Compound; Symmetry; System; Theory; Remark; Result
WC-type SZr; -; (101̄0) in-plane biaxial strain of +2%; GFN1-xTB (tight binding); -; "density of states within about 0.2 eV of the Fermi level 1.533 states/eV per atom; mean Fermi velocity 0.627 10⁵ m/s; energy relative to the unstrained cell 6.274 meV/atom; mean in-plane stress, positive in tension 2.307 GPa"
TiW₃; Ama2; -; r²SCAN; doubtful; density of states within about 0.2 eV of the Fermi level 0.866 states/eV per atom
ZrPtIn; F-43m; -; LDA; -; "density of states within about 0.2 eV of the Fermi level 1.893 states/eV per atom; mean Fermi velocity 1.707 10⁵ m/s"
Hf2NbSe2Te4; P3m1; +1.5% uniaxial strain along [11-20], other dimensions held; LDA; -; "density of states within about 0.2 eV of the Fermi level 0.403 states/eV per atom; energy relative to the unstrained cell 1.956 meV/atom; uniaxial stress, positive in tension 1.581 GPa"
PdCu7; Fm-3m; -; HSE06; -; density of states within about 0.2 eV of the Fermi level 0.184 states/eV per atom
ScNiAl2; Cmcm; -; vdW-DF-C09; -; density of states within about 0.2 eV of the Fermi level 0.432 states/eV per atom
CuPdSrZn; R3m; -; r²SCAN; -; "density of states within about 0.2 eV of the Fermi level 0.396 states/eV per atom; mean Fermi velocity 6.983 10⁵ m/s; Drude plasma energy (mean over directions) 5.435 eV; Drude plasma energy (in the basal plane) 6.312 eV; resistivity times mean free path, ρλ (mean over directions) 13.70 10⁻¹⁶ Ω m²; resistivity times mean free path, ρλ (in the basal plane) 10.69 10⁻¹⁶ Ω m²"
As₂BaCu₄; Cmmm; -; HSE12s+SOC; -; density of states within about 0.2 eV of the Fermi level 0.280 states/eV per atom